A Ga atom (with a share of the trapped electrons; neighbours O at 1.84, 1.85 and 2.01 Å; nearest metal In at 2.68 Å; 1.64 Å from the defect) at an O vacancy (charge 0; the missing O was bonded to 2 In and 1 Ga; nearest metals In at 1.6 Å, Ga at 1.6 Å, In at 2.3 Å, In at 3.2 Å and Ga at 3.5 Å) in amorphous oxide of In and Ga in the atomic ratio 3:1 was studied in DFT (r2SCAN) (remark: not checked against measurements; a learned potential made the glass; with the core hole its sign may differ), where its initial-state Ga 1s binding-energy shift (relative to its element's mean in the defect-free film) equals 0.24 eV and its initial-state Ga 1s binding-energy shift (relative to the same atom without the defect) equals 0.32 eV.
SiH$_{3}$N(CH$_{3}$)$_{2}$/NbSi$_{2}$(10$\bar{1}$2) (Si termination, CH$_{3}$O precoverage 3.9 nm⁻²) (1.53 nm² surface supercell) was studied in rev-vdW-DF2 (remark: an adsorbed state may be short-lived), where its shortest bond from adsorbate N to surface Si equals 1.99 Å, its shortest bond from adsorbate Si to surface Nb equals 2.60 Å, its shortest bond from adsorbate Si to surface Si equals 2.75 Å, its shortest bond from adsorbate H to surface Nb equals 1.87 Å, its C-N bond length within the adsorbate equals 1.48 Å and its N-Si bond length within the adsorbate equals 1.90 Å.
A Sn-for-Ga substitution next to a Be-for-Ga substitution in zinc blende GaAs (F$\bar{4}$3m) (minimum-energy configuration at every charge state) was studied in DFT (r2SCAN), where its relaxation volume (charge 0) equals -1.3 Å³, its slope of the formation energy with tensile biaxial strain in the (001) plane (charge 0, minimum over orientations) equals 6 meV/%, its slope of the formation energy with tensile biaxial strain in the (001) plane (charge 0, maximum over orientations) equals 8 meV/% and its slope of the formation energy with tensile strain under uniaxial stress along [110] (charge 0) equals 3 meV/%.
Within RPBE//r²SCAN+rVV10, the reaction O-H* + AlEt3 → O-AlEt2* + C2H6 (first ligand exchange) on hydroxylated monoclinic HfO$_{2}$(001), with 7.6 bridging OH per nm² (1.06 nm² surface cell) (remark: not checked against measurements) is found to have an adsorption energy before reaction (negative if bound) of 0.19 eV, a reaction energy (from the separated reactants to the separated products) of -1.31 eV, a reaction energy (from the separated reactants to the separated products, at the best site found) of -2.16 eV, a reaction energy (from the separated reactants to the adsorbed products, before desorption) of -1.06 eV and a desorption energy of the gaseous product of -0.24 eV.
An In atom (bonded to 5 O; to 6 O without the defect; 2.44 Å from the defect) at an O vacancy (charge 0; the missing O was bonded to 1 In, 1 Ga and 2 Zn; nearest metals Ga at 1.3 Å, Zn at 1.8 Å, Zn at 1.9 Å, In at 2.4 Å and In at 3.3 Å) in amorphous In-Ga-Zn oxide (In:Ga:Zn = 2:3:1) was studied in DFT (r2SCAN) (remark: such values missed their lab check, which had only other elements; a learned potential made the glass; the sign means little, as η is near 1), where its quadrupole coupling C_Q of ¹¹⁵In equals -345 MHz and its field-gradient asymmetry η equals 0.94.
Zn diffusing by the vacancy mechanism in orthorhombic MoN (Pnma) (substituting for Mo, with an Mo vacancy partner, cell setting b < c < a) was studied in PBEsol on r²SCAN geometries (remark: not checked against measurements; the perfect host can distort, which makes this less sure; a structure wasn't relaxed in its final electronic state), where its solute-vacancy binding energy (positive if they attract) equals 0.26 eV.
Within r²SCAN-D4/SMD//B3LYP-D4, the aqueous cleavage of the Si-O bond of Si(CF3)(OH)2-OSiH3 (a cluster model of a low-k film or a silane's monolayer) by HF (3 further explicit waters, etchant at 1 mol/L, an alternative to the lowest path found, associative path) (remark: this method missed its lab check) is found to have a Gibbs energy barrier at 25 °C (largest rise from the reactants or any minimum reached first) of 29.2 kJ/mol.
diffusion of the interstitial N along the coincidence interface of Al3Sc(111) with two sheets of graphene (3:16 coincidence cell, 30° rotation, graphene strained 1.8% and 1.8%) was studied in RPBE+D4 (remark: the same calculation in r2SCAN missed its lab check; an idealized interface), where its segregation energy from the same defect in bulk Al3Sc (negative if bound) equals -0.59 eV.
Within DD-PBE0 on HSE06 geometries, an O interstitial next to a S-for-O substitution in low quartz (SiO$_{2}$) (charge -1, spin 1/2, about C1 symmetry, nucleus: O with 2 Si at 1.61 to 1.62 Å, 2.8 Å from the atom with the most spin) (remark: this charge is never the stable one) is found to have an isotropic ¹⁷O hyperfine coupling a of -6.06 MHz, an axial ¹⁷O hyperfine coupling b (A∥ = a + 2b) of -2.42 MHz, a quadrupole coupling eQVzz/h of ¹⁷O of -6.14 MHz and a net spin on the atom (in its Voronoi cell) of 0.017 electrons.
Within r²SCAN with half a core hole, an O atom (neighbours In at 2.08 Å (which has 6 O), In at 2.22 Å (6 O), Zn at 2.25 Å (5 O), In at 2.27 Å (6 O)) in amorphous oxide of In and Zn in the atomic ratio 5:1 (non-defective cell, melt-quench realization 2, spectrum broadened by 1 eV, photon energies calibrated using the experimental ZnO peak) (remark: such values missed their lab check; a learned potential made the glass) is found to have an onset of the O K-edge absorption (where the cross-section reaches 0.25 Mb) of 530.83 eV, a centroid of the O K-edge absorption (over 528 to 548 eV) of 538.37 eV, a peak energy of the O K-edge absorption (1st of 5 peaks) of 533.0 eV, a peak energy of the O K-edge absorption (2nd of 5 peaks) of 535.3 eV, a peak energy of the O K-edge absorption (3rd of 5 peaks) of 537.9 eV and a peak energy of the O K-edge absorption (4th of 5 peaks) of 540.3 eV.
The reaction SnH* + F* + H2(g) → SnH2* + HF(g) at a top Sn atom (originally bonded to 6 F) on (001)-oriented SnF$_{4}$ surface (surface unit cell of 1.65 nm²) was studied in r²SCAN+rVV10 (remark: not checked against measurements; a state may be metastable), where its reaction energy of the ligand's uptake equals 0.57 eV.
Within LAK on r²SCAN geometries, an In atom (bonded to 6 O; 3.36 Å from the defect) at interstitial H (charge +1; as a hydroxyl; nearest metals Zn at 2.5 Å, In at 2.6 Å, Zn at 2.6 Å, Zn at 2.6 Å and In at 3.0 Å) in amorphous oxide of In and Zn in the atomic ratio 1:2 (remark: such values missed their lab check, which had only other elements; a learned potential made the glass; includes a lasting rearrangement of the glass; the sign means little, as η is near 1) is found to have a quadrupole coupling C_Q of ¹¹⁵In of -111 MHz.
Within rev-vdW-DF2 on r²SCAN+rVV10 geometries, the reaction Si-O + HBr → Si-Br + H-O of one molecule with one Si-O bond in amorphous SiO2 with one OH group to six Si (modelled as Si36O75H6) (mean over 3 typical bonds) (remark: barely checked against measurements; the glass is a bond-switching model; probably about 0.2 eV too low, to judge by coupled cluster on molecules; at some sites the attacked bond doesn't fully break; at some sites a higher saddle may lie on the way) is found to have a transition-state energy (relative to the free gas and the empty glass) of 1.72 eV and an activation barrier (from the molecule's lowest state beside the bond) of 1.56 eV.
A Cl-for-O substitution next to a C-for-O substitution in monoclinic ZrO$_{2}$ (charge -2, spin 1/2, on the O site with 4 Zr at a mean 2.21 Å and the O site with 3 Zr at a mean 2.09 Å, about C1 symmetry, nucleus: Zr with 7 O at 2.06 to 2.28 Å, 3.11 Å from the atom with the most spin) was studied in PBEsol on HSE06 geometries (remark: not checked against measurements; the sign means little, as η is near 1), where its quadrupole coupling eQVzz/h of ⁹¹Zr equals 6.78 MHz.
Within r²SCAN on r²SCAN+rVV10 geometries, one He atom in In$_{2}$O$_{3}$ with an amorphous structure (at one cell's bottleneck, in a ring of 3 In and 3 O atoms, centred 1.82 Å from the nearest atom of the undisturbed glass, closest contact He to O 2.03 Å) (remark: not checked against measurements; a learned potential made the glass) is found to have a barrier to permeation (highest point of the easiest path through the glass, relative to the free gas) of 1.86 eV and a barrier to diffusion (highest point of the easiest path through the glass, relative to the lowest site) of 1.72 eV.
AlCl2F surface species on a Ni2Al3(10-11) slab with aluminum termination was studied in rev-vdW-DF2 (remark: this method missed its lab check), where its adsorption energy (negative if bound) equals -2.58 eV and its formation energy (against Al(s), HCl(g), HF(g) and H2(g)) equals -5.82 eV.
An ordered alloy formed by replacing 1 out of every 16 W atoms with Bi in W (Im$\bar{3}$m) (charge-neutral W$_{15}$Bi cell with Pm-3m symmetry, uniaxial tensile loading along [100], all other stress components relaxed to zero) was studied in DFT (r2SCAN) (remark: not checked against measurements; earlier instabilities weren't tested), where its ideal tensile strength (first peak of the true stress) equals 23.2 GPa, its engineering tensile strain at the peak stress equals 15 % and its change in the ideal tensile strength from the pure host's equals -28.3 %.
Within DFT (r2SCAN), an In atom (bonded to 5 O; 2.58 Å from the defect) at an O vacancy holding one H (charge -1; as H on metal; the missing O was bonded to 2 In and 1 Ga; nearest metals In at 1.8 Å, In at 1.8 Å, Ga at 2.1 Å, In at 3.1 Å and Ga at 3.2 Å) in a-InGaZnO (In:Ga:Zn = 4:2:3) (remark: such values missed their lab check, which had only other elements; a learned potential made the glass; it may ionize in a larger cell; metals trap two of the electrons, and in HSE06 such forms are almost never as stable as charge +1) is found to have a quadrupole coupling C_Q of ¹¹⁵In of 187 MHz and a field-gradient asymmetry η of 0.58.
Within r²SCAN+rVV10//rev-vdW-DF2, NH$_{2}$* → NH* + H* on Ru(10$\bar{1}$5) at a NH precoverage of 8.9 nm⁻² (1.35 nm² surface supercell) (remark: not checked against measurements; the layer rearranges into a higher form than its reference, and a lower one may exist) is found to have a reaction energy (each species adsorbed separately) of 0.42 eV.
Within dielectric-dependent r²SCAN hybrid on r²SCAN geometries, tantalum on the silicon site at the undissociated 60° dislocation in cubic Si (Fd$\bar{3}$m) (Burgers vector 1/2⟨110⟩, line along ⟨110⟩, glide plane (111), core structure: glide set, with a 5/7 ring and its core atoms paired along the line, one defect per 15.4 Å of line) (remark: the same calculation in r2SCAN missed its lab check) is found to have a binding energy to the dislocation (positive if they attract, Fermi level at mid-gap, charge +1 at the core and 0 in the bulk) of 1.75 eV.
Within LAK on r²SCAN geometries, an O atom (bonded to 2 Ga and 1 Zn; 3.87 Å from the defect) at an O vacancy with one H 2.6 Å away (charge -1; as H on metal; the missing O was bonded to 1 Ga and 3 Zn; the metals nearest to the vacant site are Ga at 1.5 Å, Zn at 1.7 Å, Zn at 1.8 Å, Zn at 3.0 Å and Ga at 3.3 Å) in amorphous In-Ga-Zn oxide (In:Ga:Zn = 1:3:2) (remark: such values missed their lab check; a learned potential made the glass; metals trap two of the electrons, and in HSE06 such forms are almost never as stable as charge +1) is found to have a quadrupole coupling C_Q of ¹⁷O of 3.57 MHz.
Within binary-encounter-Bethe (BEB) theory on G0W0 levels//ωB97X-D3(BJ), gaseous Co(MeCp)H (name: hydrido(methylcyclopentadienyl)cobalt) (remark: not checked against measurements) is found to have a total electron-impact ionization cross section at 10 eV of 0.409 Å², a total electron-impact ionization cross section at 12 eV of 1.29 Å², a total electron-impact ionization cross section at 15 eV of 3.05 Å², a total electron-impact ionization cross section at 20 eV of 6.68 Å², a total electron-impact ionization cross section at 30 eV of 12.1 Å² and a total electron-impact ionization cross section at 50 eV of 16.8 Å².
Within r²SCAN ΔSCF on r²SCAN+rVV10 geometries, a surface Ni atom (bonded to 5 Si, and to I of the adsorbate; 0.1 Å above the adsorbate-free surface's top heavy atom) beside reacted TiI4 (split into I2Ti (on Ni and Si), I (on Si) and I (on Ni)) on NiSi(010) (clean surface, Pnma indexing, b = shortest axis) (0.89 nm⁻² coverage) (remark: its lab check passed, but had no case like this; the thin slab distorts; the surface is metastable, as it has a lower form; other products may be lower) is found to have a core-level Ni 2p3/2 binding-energy shift (relative to the substrate's own line) of -0.91 eV, an initial-state part of the Ni 2p3/2 shift (relative to the substrate's own line) of -0.66 eV and a final-state (screening) part of the Ni 2p3/2 shift (relative to the substrate's own line) of -0.25 eV.
Within hybrid DFT (HSE06), Mg on Ge's site in alpha-quartz GeO2 (P3121) (net spin 0 μB at charge 0 and 1 μB at charge -1, in a metastable form at charge 0) (remark: it has rearranged away from the named sites; a lower electronic state was found; one vibration describes it poorly; such values missed their lab check) is found to have a Huang Rhys factor (charge 0, from the geometry of charge -1) of 47, an effective phonon energy (charge 0, along the 0/-1 configuration coordinate) of 41 meV and an effective phonon energy (charge -1, along the 0/-1 configuration coordinate) of 20 meV.
O interstitial close to the Si(001)/HfO$_{2}$ interface (0.7 Å into the Si from interface 1, the upper (001) face of Si against HfO2, bonded to 2 Hf + 1 Si at charge 0, bonded to 3 Hf at charge -2) was studied in DFT (r2SCAN) (remark: one site in one model; shallow levels aren't counted; the defect moves or rebonds away from this site), where its stable charge across the gap of Si equals 0.00 e.
A C atom (in C2H6GaO3; bonded to 3 H and O) of the adsorbed product of the step O-GaMe2* + O3 → O-GaMe(OOOMe)* (earlier: GaMe3 binds at O-H and loses Me as CH4) on hydroxylated β-Ga$_{2}$O$_{3}$(010) at a terminal OH coverage of 5.8 nm⁻² and a bridging OH coverage of 5.8 nm⁻² (0.73 nm⁻² coverage) was studied in r²SCAN ΔSCF on r²SCAN+rVV10 geometries (remark: not checked against measurements; the product may have lower forms), where its core-level C 1s binding-energy shift (relative to C bonded to 3 H and Ga in gaseous GaMe3) equals 1.56 eV, its initial-state part of the C 1s shift (relative to C bonded to 3 H and Ga in gaseous GaMe3) equals 2.02 eV and its final-state (screening) part of the C 1s shift (relative to C bonded to 3 H and Ga in gaseous GaMe3) equals -0.46 eV.
The ligand transfer F* + Hacac → acac* + HF, which hands acac to the added Ga atom (originally bonded to 6 F) on GaF$_{3}$(01$\bar{1}$2) with one added GaF$_{3}$ unit (surface unit cell of 2.01 nm²) was studied in ωB97M-V//r²SCAN+rVV10 (remark: r2SCAN+rVV10 missed its lab check on barriers; a bond has opened before the start, over an unknown barrier; a higher saddle may lie on the way; the barrier may be largely the molecule's release from another site), where its activation barrier (from the adsorbed state) equals 1.56 eV, its transition-state energy (relative to the separated reactants) equals -0.64 eV and its reverse barrier (from the adsorbed products) equals 0.33 eV.
Within optB88-vdW//rev-vdW-DF2, dissociation of adsorbed AlFI into AlF* and I* on Al-terminated ZrAl$_{3}$(110) (D0₂₃ structure) (remark: the same calculation in rev-vdW-DF2 missed its lab check) is found to have an activation barrier from the adsorbed reactant of 0.18 eV.
Within collision-limit rate theory on PW6B95-D3(BJ)//ωB97X-D3(BJ), the vapor-phase ligand metathesis of YCl$_{3}$ with Al(C$_{2}$H$_{5}$)$_{3}$ giving Y(C$_{2}$H$_{5}$)Cl$_{2}$ and Al(C$_{2}$H$_{5}$)$_{2}$Cl (remark: not checked against measurements; no saddle was found, and the real rate may be far lower; the pair may be trapped as a complex) is found to have a log10 of an upper bound on the rate constant in cm³ molecule⁻¹ s⁻¹ (100 °C, high-pressure limit) of -15.3, a log10 of an upper bound on the rate constant in cm³ molecule⁻¹ s⁻¹ (200 °C, high-pressure limit) of -13.9, a log10 of an upper bound on the rate constant in cm³ molecule⁻¹ s⁻¹ (300 °C, high-pressure limit) of -12.9 and a log10 of an upper bound on the rate constant in cm³ molecule⁻¹ s⁻¹ (400 °C, high-pressure limit) of -12.2.
Within r²SCAN+rVV10, m-phase Hf$_{0.5}$Zr$_{0.5}$O$_{2}$ (P21/c) containing lanthanum at 12.5% and molybdenum at 6.25% of all cations (unstressed, disorder represented by a single Hf$_{13}$Zr$_{13}$La$_{4}$Mo$_{2}$O$_{64}$ quasirandom cell) (remark: not checked against measurements; the monoclinic phase is strongly distorted) is found to have a mean optical permittivity of 4.86.
the gas-phase dissociative ionization e⁻ + Ir(iPr-amd)(C2H4) → Ir(C2H4) + iPr-amd⁺ (rearranged) + 2 e⁻ (iPr-amd: N,N'-diisopropylacetamidinato) was studied in r²SCAN-D4//ωB97X-D3(BJ) (remark: not checked against measurements), where its thermochemical threshold energy at 0 K equals 9.39 eV.
Within CCSD(T)//ωB97X-D3(BJ), the gas-phase dissociation LaCl3(SMe2) → LaCl2(SMe2) + Cl (remark: not checked against measurements) is found to have a bond dissociation energy at 0 K of 5.55 eV.